Computed values

With DFT-PBE, we obtain for the (110) NiCuAl2 surface (P4/mmm, tetragonal) (8.3-Å-thick slab) a surface energy of 1.26 J/m².
Calculations on the (110) surface of CoPt2Ni (Pmmm) (4.4 Å film) with MACE-MPA-0 (machine-learned potential) yield a surface energy of 1.73 J/m².
With PBE+D4, we obtain for the (010) surface of InAl2AsSb2 (Cm) (6.6 Å film) (remark: doubtful: it includes the strain energy of another functional's geometry) a surface energy of 0.72 J/m².
With RPBE, we obtain for the (11-20) surface of SrPtAs (P63/mmc) (8.4 Å film) (remark: doubtful: it includes the strain energy of another functional's geometry) a surface energy of 0.79 J/m².